| Formula | Symmetry | System | Functional | Remark | Result | lab value |
|---|---|---|---|---|---|---|
| ordered Cd₀.₅Zn₀.₅O | P3m1 | +1% (0001) biaxial strain | r2SCAN meta-GGA | - | theoretical minimum direct band gap 0.421 eV | - |
| SrAg₂ZrTe₄ | Cmm2 | - | DFT (PBE) | - | hole effective mass (harmonic mean over directions) 0.689 m_0 | - |
| Ga₃AlN₃Sb | P3m1 | - | DFT (PBE) | - | DOS near E_F (about ±0.2 eV) 0.166 states/eV per atom | - |
| VAl₃N | Pm-3m | - | DFT (PBE) | - | volume per atom 13 Å³/atom | - |
| Fe₂AlF₉ | P-3m1 | - | PBE+U | - | net spin moment 0.0 μB/atom | - |
| LuAlN₂ | P4/mmm | using the ScAlN₂ cell parameters | DFT (PBE) | - | bulk modulus B 297 GPa | - |
| GaVTe4 | P2/m | -1% uniaxial strain along [001] | PBE+D3(BJ) | - | cell parameter a 6.335 Å; b-axis lattice constant 3.376 Å; c lattice constant 7.199 Å; D_calc 6.845 g/cm3; ⟨d_NN⟩ 2.712 Å; shortest V–neighbor distance in the first coordination shell 2.675 Å | - |
| thallium bismuth selenide (TlBiSe₂) | R-3m | - | TASK | - | hole effective mass (harmonic mean over directions) 0.213 m_0 | - |
| lanthanum disilicate (La₂Si₂O₇) | Cmc2₁ | - | DFT (PBEsol) | - | theoretical energy band gap 3.5 eV | - |
| ordered Hf₀.₅Zr₀.₅GeO₄ | P2 | - | DFT (PBEsol) | doubtful: it includes the strain energy of another functional's geometry | enthalpy of formation -2.6 eV/atom | - |
| PbZnSe₂ | R-3m | - | HSE06 hybrid DFT | - | theoretical energy band gap 0.0 eV | - |
| Hf3SiGe2O12 | P2 | - | DFT (PBE) | - | mean bond length between the Hf site and its 4 nearest neighbours 1.952 Å | - |
| rutile hafnium oxide | - | - | rSCAN | - | hole effective mass (harmonic mean over directions) 1.925 m_0 | - |
| body-centered cubic titanium | - | - | GFN1-xTB (tight binding) | - | ΔE vs. HCP 132.7 meV/atom | - |
| Pb2TiSiO6 | Fm-3m | - | MACE-MPA-0 (machine-learned potential) | - | bulk modulus B 187 GPa | - |
| indium triphosphide (InP₃) | R-3m | - | DFT (PBE) | - | enthalpy of formation -0.1 eV/atom | - |
| Mn₂PtNi₅ | Pmmm | - | PET-OMat-S (machine-learned potential) | - | G_H 92.06 GPa; Hill Young's modulus E_H 234.9 GPa; Hill-averaged Poisson ratio 0.276; v_L (polycrystal) 5.343 km s⁻¹; transverse wave speed c_T in a polycrystalline solid 2.974 km s⁻¹; elastic Debye temperature θ_D 431.4 K | - |
| YGaO₃ | R32 | R32 configuration, 57% heteroatomic pairs | r2SCAN meta-GGA | - | volume per atom 12 Å³/atom | - |
| ordered TiS₁.₇₅Se₀.₂₅ | R3m | using the Ge₄S₇Se cell parameters | PET-OMAD-S (machine-learned potential) | - | second-order elastic constant C44 26.05 GPa; Hill-averaged Poisson ratio 0.251; v_L (polycrystal) 4.753 km s⁻¹; transverse wave speed c_T in a polycrystalline solid 2.740 km s⁻¹; elastic Debye temperature θ_D 338.6 K | - |
| PbVCrO₄ | Pnma | - | PBE+U | - | net spin moment 0.7 μB/atom | - |
| Mo₄AlSe₈ | R3m | - | DFT (PBE) | - | largest local magnetic moment (spin contribution) 0.224 μB; relative energy vs. the F-43m polymorph -4.40 meV/atom | - |
| ordered ZnSn₀.₅Si₀.₅O₃ | R3 | - | MACE-MPA-0+D3(BJ) (machine-learned potential) | - | lowest optical phonon frequency at Γ (imaginary shown as negative) 117.6 cm^-1 | - |
| VTaO₄ | P-4m2 | at a pressure of 3 GPa | DFT (PBEsol) | - | volume per atom 10 Å³/atom | - |
| TiSTe | - | sheet | DFT (PBEsol) | - | work function 5.1 eV | - |
| ordered Ni₂In₁.₅Al₁.₅ | P2/m | -1.2% [100] uniaxial strain | DFT (PBE) | doubtful | strain energy 1.460 meV/atom | - |
| beta-gallium nitride | - | +2.4% (001) biaxial strain | GW (G0W0 from PBE) | - | theoretical minimum direct band gap 2.586 eV | unstrained GaN (zincblende, F-43m): band gap = 3.3 eV (0 K, direct) |
| ordered InSb₀.₇₅As₀.₂₅ | P3m1 | - | PBE+D3 | doubtful: it includes the strain energy of another functional's geometry | enthalpy of formation -0.1 eV/atom | - |
| ordered In₀.₂Ga₀.₈P | R3m | at a pressure of 0.5 GPa | DFT (PBEsol) | - | volume per atom 21 Å³/atom | - |
| HfZrTiN3 | Imm2 | -0.75% biaxial strain in the (001) plane | DFT (PBEsol) | - | maximum first-shell Zr–neighbour separation r_max 2.284 Å; lattice strain perpendicular to the (001) planes 0.553 % | - |
| ordered Si₃.₅Ge₀.₅C₃ | R3m | at a pressure of 3 GPa | GFN1-xTB (tight binding) | - | volume per atom 13 Å³/atom | - |
| ZrTi₂PtSi₄ | Pm | (001)-plane biaxial strain: -1.5%, cell clamped out of plane | DFT (PBEsol) | - | DOS near E_F (about ±0.2 eV) 0.574 states/eV per atom; strain energy 8.251 meV/atom; average in-plane stress (σ_xx + σ_yy)/2 (tensile > 0) -5.765 GPa | - |
| Pb₃S₂Se | Immm | -0.75% [100] uniaxial strain | optB88-vdW | without LO-TO splitting | highest phonon wavenumber at q = 0 (without LO–TO splitting) 194 cm^-1 | - |